Calculated properties

1. molybdite (MoO3), point defect Cu_{i}: G0W0@r²SCAN + r²SCAN+rVV10 relaxation energies (remark: a lower state may be missing; less sure for a partly filled d or f shell; the host's gap is unsure; not converged with the cell's size; not checked against measurements) transition level ε(3+/2+) measured from the VBM 0.25 eV, transition level ε(2+/1+) measured from the VBM 2.02 eV
2. clean Ru(0001) + 5.3 Cl/nm², recoil ejection of RuCl from the surface, kick along the outward normal to the group fragment of 1 Ru and 1 Cl as a whole with ligands that it shared with its neighbours, which has 9 Ru-Ru and 2 Cl-Ru bonds to the surface and whose Ru lies 1.96 Å below the highest atom, 0.76 nm² cell at 0 K, one trajectory after a recoil of 9.321 eV: r²SCAN molecular dynamics kinetic energy of the fragment of 1 Ru and 1 Cl along the normal (at 153.76 fs) 1.08 eV, kinetic energy of the fragment of 1 Ru and 1 Cl along the normal (at 198.42 fs) 0.64 eV, kinetic energy of the fragment of 1 Ru and 1 Cl along the normal (at 256.47 fs) 0.39 eV
3. α-CaF2, O_{F}–O_{F} complex, charge 0, D2h symmetry, local vibrational mode: the 2nd highest of 3: r²SCAN harmonic wavenumber shift Δν̃ of the doubly ¹⁸O-labeled defect relative to the ¹⁶O/¹⁶O defect -19.1 1/cm
4. acetylacetone (enol) adsorbed on fluorinated α-Al2O3(1-102), with 8.2 terminal F and 8.2 bridging F per nm², molecular adsorbate, areal density 0.82 nm⁻²: ωB97M-V//r²SCAN+rVV10 (remark: not checked against measurements; the surface is metastable, as it has a lower form; a bond of the surface opens) adsorption energy (negative if bound) -2.77 eV
5. polar orthorhombic HfO2 (space group 29) with cation-site La at 6.25% and compensating O vacancies on 1.56% of the O sublattice, (111) film, +3% biaxial strain, Hf30La2O63 SQS cell, homogeneous polarization switching via Pbcm with O crossing the cation planes: r²SCAN+rVV10 (remark: this method missed its lab check; real films switch at far lower fields) theoretical intrinsic coercivity from the steepest slope of the polarization-reversal path, forward 19.4 MV/cm, intrinsic coercive field from the maximum slope of the switching path, backward 18.0 MV/cm
6. silicon-doped Hf0.25Zr0.75O2 in the polar Pca2_1 phase, Si on 3.12% of cation sites, no applied stress, random alloy modelled by one Zr24Hf7SiO64 SQS, single-domain, axis convention: 1 the longest axis, 3 parallel to P on the fluorite-referenced branch: r²SCAN+rVV10 clamped-ion piezoelectric constant e33 0.62 C m⁻², piezoelectric tensor component e33, internal-displacement contribution -2.34 C m⁻², frozen-ion elastic constant C33 438 GPa
7. clean Si(100) (p(2×2), buckled dimers), one impact of a neutral 25 eV F atom, incident perpendicular to a 0 K slab, targeted 0.1 Å from the uppermost Si atom, undeflected path passing 0.10 Å from a top Si atom and 1.82 Å from one 1.4 Å below the top: r²SCAN molecular dynamics (remark: the pseudopotentials make the closest collision's repulsion too low; the slab is thin for this impact; one trajectory, not a mean) maximum depth d_max of F below the topmost host atom (negative above it) -0.91 Å
8. second transition state in the aqueous oxidation of the Si-P bond of SiH2(OH)-PH2 (a cluster model of phosphorus-doped silicon) by H2O2, 3 further explicit waters, etchant at 1 mol/L, multistep oxidation; at this point: 2 H transfers: B3LYP-D4/C-PCM d(Si–P) for the bond to the leaving group 2.289 Å, magnitude of the unstable-mode frequency 470 1/cm
9. HfO2:(Sc,V) in the polar Pca2₁ phase, on 9.38% and 9.38% of cation sites respectively, zero stress, single Hf26Sc3V3O64 SQS, homogeneous polarization switching via Pbcm, O ions crossing the cation planes: LDA (remark: not checked against measurements) polarisation switching barrier 114.7 meV per formula unit, ΔE between final and initial polarization states, E_final − E_initial, with dopants kept on their original sites 4.6 meV per formula unit, spontaneous polarization Ps (half the switched charge along c) 75.7 μC cm⁻²
10. amorphous In-Ga-Zn oxide (In:Ga:Zn = 4:1:1), O atom (bonded to 2 In, 1 Ga and 1 Zn; 3.72 Å from the defect) at an O vacancy holding two H (charge +2; as one H on metal and a hydroxyl; the missing O was bonded to 3 In and 1 Zn; nearest metals In at 2.1 Å, In at 2.3 Å, Zn at 2.3 Å, In at 2.6 Å and Ga at 3.3 Å): r²SCAN (remark: not checked against measurements; a learned potential made the glass; without the cell's charged background, about 0.2 eV higher per unit of positive charge; with the core hole its sign may differ) initial-state O 1s binding energy relative to the average for oxygen in the defect-free film 0.47 eV, O 1s BE shift (initial state only, same atom, defective minus pristine) 0.17 eV
11. product adduct in the gas-phase ligand-exchange reaction of PtF6 with Al(CH3)2Cl to give PtClF5 and Al(CH3)2F, triplet spin state: ωB97X-D3(BJ) Mayer bond index of the additional F–Cl bond joining the two reactants 0.18, sum of Hirshfeld charges on the atoms of the first reactant -0.54 e, sum of atomic spin populations over the first reactant 0.55
12. Al1 P1 in F-43m, cleavage fracture on (110) planes, cleaved between atomic layers 1.94 Å apart, each surface terminated by both Al and P: r²SCAN (remark: on a k-mesh that may miss the band edges) theoretical band-gap energy at an unrelaxed cleavage opening of 0.15 Å 1.91 eV, theoretical band-gap energy at an unrelaxed cleavage opening of 0.3 Å 1.88 eV, theoretical band-gap energy at an unrelaxed cleavage opening of 0.45 Å 1.86 eV, theoretical band-gap energy at an unrelaxed cleavage opening of 0.6 Å 1.83 eV, theoretical band-gap energy at an unrelaxed cleavage opening of 0.64 Å 1.82 eV, theoretical band-gap energy at an unrelaxed cleavage opening of 0.8 Å 1.78 eV
13. β-PbF2(111), ligand transfer F* + AlCl(CH3)2 → Cl* + AlF(CH3)2, which hands Cl to a top Pb atom (originally bonded to 7 F), 1.35 nm² cell: RPBE//r²SCAN+rVV10 (remark: r2SCAN+rVV10 missed its lab check on barriers; may include a rearrangement of the surface; no saddle was found; the barrier may be largely the molecule's release from another site) activation energy from the adsorbed state 0.73 eV
14. reaction 5 Al(CH3CH(CH2)CH3)3(g) + NiCp2(g) → NiAl3(s) + 2 Al(CH3CH(CH2)CH3)2Cp(g) + 11 CH3C(CH2)CH3(g) + 11/2 H2(g): r²SCAN+rVV10//rev-vdW-DF2 (remark: this method missed its lab check, putting depositions too far uphill) reaction energy (electronic) 5.72 eV, free energy change of the reaction at 200 °C, 1 bar of each gas -4.58 eV, free energy change of the reaction at 300 °C, 1 bar of each gas -6.41 eV, free energy change of the reaction at 400 °C, 1 bar of each gas -8.24 eV
15. Hf at the Ru/TiN coincidence phase boundary, (0001) plane of Ru against the Ti-terminated (111) plane of TiN, most compressed Ru site, solute density 1/1.01 nm⁻², coincidence cell 16:13, twist 13.9°, ε(TiN) = 0.3%, 0.3%: r²SCAN (remark: not checked against measurements; an idealized interface, with no sites tried inside the TiN) E_seg relative to a substitutional site in bulk Ru (negative if bound) -0.05 eV
16. β-Si3N4(0001) functionalized with 6.0 NH2 and 6.0 NH per square nanometer, reaction N-H* + Al2Me6 → N-Al2Me5* + CH4 (first ligand exchange), computational cell spanning 1.50 nm^2: r²SCAN+rVV10 length of the newly formed Al–N bond in the product 1.77 Å
17. Re_2 cluster on the clean GaAs(110) surface, before reaction with the surface: PBEsol (remark: the same calculation in r2SCAN+rVV10 missed its lab check; may include a change of the surface itself; an atom lies within the surface; rests on an intact structure that is metastable against reacting with the surface; the flat form isn't level) flat-lying to heaped or upright conversion energy 0.35 eV
18. outward hopping of F at the Al termination of NiAl(100), 3 F adatoms per cell (4.5 per nm²), the least tightly bound one going from its lowest-energy absorbed state 2.15–4.3 Å deep to the lowest-energy one up to 2.15 Å deep, the rest staying on the surface: BEEF-vdW + harmonic transition-state theory on rescaled rev-vdW-DF2 geometries and vibrations (remark: not checked against measurements) log₁₀[k(200 °C)/s⁻¹] 11.3, log₁₀[k(300 °C)/s⁻¹] 11.5, log₁₀[k(400 °C)/s⁻¹] 11.7
19. the aqueous reaction Si(OH)3(OS(O)2(OH)) + H2O2 → H2SO4 + Si(OH)3(OOH), undissociated molecules at 1 mol/L in pure water, no explicit solvent: ωB97M-V/C-PCM//B3LYP-D4 (remark: checked against only a few measurements) ΔG of reaction (25 °C) 8.5 kJ mol⁻¹
20. Al1 N1 Ti2 in P63/mmc, point defect Sb_{i}: r²SCAN (remark: not checked against measurements; it pushes an atom of Al off its site) solution energy of Sb relative to bulk Sb 2.20 eV
21. migration of F along a Σ3 [1-10](111) symmetric tilt grain boundary in fcc-Ir: r²SCAN (remark: this method missed its lab check) activation enthalpy of diffusion in the [1-10] direction, including any defect formation enthalpy 2.46 eV, activation enthalpy of diffusion in the [11-2] direction, including any defect formation enthalpy 2.46 eV, activation energy in the easiest direction minus the bulk value -0.48 eV, Qgb,min − Q_bulk + E_seg -0.74 eV
22. slab of hexagonal wurtzite Al0.86B0.14N(0001) in contact on both sides with the (0001) surface of short-circuited ruthenium electrodes, 8 cation planes thick, ordered alloy, zigzag chains of the rarer cation, strained hcp Ru (film lattice), single domain, planes indexed from the interface at the tail of the polarization arrow: r²SCAN+rVV10 (remark: not checked against measurements; an interface reacted) Fermi-level density of states of cation layer 1 0.0089 per eV per cation, Fermi-level density of states of cation layer 2 0.00081 per eV per cation, Fermi-level density of states of cation layer 3 8.6e-05 per eV per cation, Fermi-level density of states of cation layer 4 1.9e-05 per eV per cation, Fermi-level density of states of cation layer 5 7.3e-05 per eV per cation, Fermi-level density of states of cation layer 6 0.00060 per eV per cation
23. short-circuited VN(111)/wz-Zn0.67Mg0.33O(0001)/VN(111) heterostructure with each electrode terminated by its V plane, 8 cation planes, ordered alloy with zigzag chains of the minority cation, rock-salt VN strained to the film, single domain, planes counted from the interface the polarization points away from: r²SCAN+rVV10 (remark: not checked against measurements; an electrode reconstructed; an interface reacted) layer-resolved out-of-plane cation–anion polar shift (cation layer 1) 1.10 Å, layer-resolved out-of-plane cation–anion polar shift (cation layer 2) 0.70 Å, layer-resolved out-of-plane cation–anion polar shift (cation layer 3) 0.66 Å, layer-resolved out-of-plane cation–anion polar shift (cation layer 4) 0.64 Å, layer-resolved out-of-plane cation–anion polar shift (cation layer 5) 0.64 Å, layer-resolved out-of-plane cation–anion polar shift (cation layer 6) 0.64 Å
24. amorphous HfSiO4, reaction Si-O + CH3OH → Si-OCH3 + H-O of one molecule with one Si-O bond, at one 1.63 Å bond picked as typical, with the attacked Si bonded to 4 O, and the leaving O to 1 Si and 1 Hf at an angle of 137° to the bond: transition-state theory on r²SCAN+rVV10 (remark: not checked against measurements; a learned potential made the glass; other bonds change too; may be several orders of magnitude too high; the search is unsure in glasses with a metal; the highest of 2 saddles; includes the molecule's move from another atom, where it may react more easily; the attacked bond doesn't fully break; a higher saddle may lie on the way; no tunnelling or back reaction) log10 of the first-order rate constant in s⁻¹ at 25 °C for a molecule adjacent to the bond -20.5
25. the aqueous cleavage of the Si-O bond of SiF-O at a bridgehead of the cage Si(OSiH2O)3SiH (a cluster model of SiO2) by HF with H3O⁺, 3 further explicit waters, etchant at 1 mol/L, its parts already together, associative path: PBE0-D3(BJ)/SMD//B3LYP-D4 (remark: this method missed its lab check; the change with temperature is unreliable) log10 of the per-bond transition state theory rate in s⁻¹ at 80 °C with 1 M preformed etchant complex 0.4
26. bare Ag(111), ordered monolayer of C6H6O (R-OH → RO* + ½ H2, R = phenyl), 3.47 molecules per nm², 1 per cell: BEEF-vdW on rev-vdW-DF2 geometries (remark: not checked against measurements) reaction energy per molecule relative to the uncoated surface and gas-phase molecules (negative = favorable) 0.30 eV, bare-substrate work function 4.68 eV
27. Al1 N1, O_{N}–Ti_{Al} complex, defect charge -1, electron spin 3/2, point symmetry ~C1: r²SCAN on HSE06 geometries spin population summed over all Al atoms 0.56 electrons, spin population summed over all N atoms 0.44 electrons, spin population summed over all O atoms 0.13 electrons, spin population summed over all Ti atoms 1.87 electrons
28. rutile SnO2 in P42/mnm, point defect Se_{O}, neutral charge state, relaxed off-site Se configuration: PBEsol shortest Se–Sn distance among the neighbors of Se and of its initial site 2.40 Å, stretching constant k(Se–Sn) for the nearest Sn among atoms neighboring Se or its starting site 13.9 eV/Å², Se–Sn distance for the 2nd to 3rd nearest Sn atoms among the neighbors of Se and of its initial site 2.45 Å, Se–Sn bond-stretching force constant k (2nd–3rd closest Sn among the neighbours of Se and of its original site) 11.7 eV/Å², shortest Se–O distance among the neighbors of Se and of its initial site 2.93 Å, stretching constant k(Se–O) for the nearest O among atoms neighboring Se or its starting site 2.8 eV/Å²
29. amorphous La2Si2O7, one He atom, at one cell's lowest site, centred 2.96 Å from the nearest atom of the undisturbed glass, closest contact He to La 2.96 Å: rev-vdW-DF2 on r²SCAN+rVV10 geometries (remark: not checked against measurements; a learned potential made the glass) energy of solution from the gas phase (negative if energetically favourable) -0.04 eV
30. the reaction Al(C2H5)3Cl* + RuCl(CO)3* → Al(C2H5)2Cl* + Ru(C2H5)Cl(CO)3* on Al/Ru-terminated RuAl(110): harmonic transition-state theory on r²SCAN+rVV10//rev-vdW-DF2 (remark: the same calculation in rev-vdW-DF2 missed its lab check on barriers; a ligand is bound by another atom than usual; a lower path, on which other bonds change too, may exist; the barrier may be far too high, as the path may not begin at the reactant's lowest pose; only an estimate, as no saddle converged; the slab's lower magnetic state isn't used) log10 of the reverse rate constant in s⁻¹ at 300 °C, per site at unit coverages -15.9
31. polar orthorhombic Hf0.75Zr0.25O2 (space group 29) with cation-site Sc at 12.5% and compensating O vacancies on 3.12% of the O sublattice, zero stress, single Hf21Zr7Sc4O62 SQS, homogeneous polarization switching via the tetragonal phase: LDA (remark: not checked against measurements) polarisation switching barrier 22.4 meV per formula unit, ΔE between final and initial polarization states, E_final − E_initial, with dopants kept on their original sites 7.9 meV per formula unit, spontaneous polarization Ps (half the switched charge along c) 42.2 μC cm⁻²
32. antipolar orthorhombic Pbca HfO2 with a titanium cation fraction of 6.25%, εxx = εyy = +1% referred to the polar phase's (001) plane, this phase's own lowest-energy orientation, one SQS realization, Hf30Ti2O64: LDA (remark: not checked against measurements) shortest pseudocubic lattice parameter 4.894 Å, second-longest pseudocubic lattice parameter 5.008 Å, longest pseudocubic lattice constant 5.222 Å